Calculated properties

With r²SCAN, we obtain for an O atom (bonded to 1 In and 3 Zn; 2.63 Å from the defect) at an O vacancy holding one H (charge -1; as H on metal; the missing O was bonded to 1 In and 3 Zn; nearest metals Zn at 1.9 Å, Zn at 2.1 Å, In at 2.3 Å, Zn at 2.4 Å and Zn at 2.8 Å) in amorphous In-Zn mixed oxide with a molar In-to-Zn ratio of 1:2 (remark: such values missed their lab check; a learned potential made the glass; it may ionize in a larger cell; metals trap two of the electrons, and in HSE06 such forms are almost never as stable as charge +1; the sign means little, as η is near 1) a ¹⁷O C_Q of -1.61 MHz and a η (EFG) of 0.97.
Calculations on the CoCl2* → CoCl* + Cl* step on Si-terminated CoSi2(111) at a CH3 precoverage of 5.4 nm⁻² (A = 1.12 nm²) with harmonic transition-state theory on optB88-vdW//rev-vdW-DF2 (remark: the same calculation in rev-vdW-DF2 missed its lab check on clean surfaces' barriers; the saddle has no imaginary mode on a rigid slab; the surface itself rearranges) yield a base-10 logarithm of the reaction probability per incident gas molecule at 300 °C, if not blocked by the layer of 0.0.